We ran r2SCAN+rVV10 on layered hexagonal phase of Zn0.67Mg0.33O with aluminum on 12.5% of the cation sites and a compensating cation-vacancy concentration of 6.25% of those sites, constrained to stay flat (stress-free, Zn23Mg16Al6O48 SQS supercell, one configuration) and found that its effective coordination number of O is 4.3 and its mean bond length of O is 1.989 Å.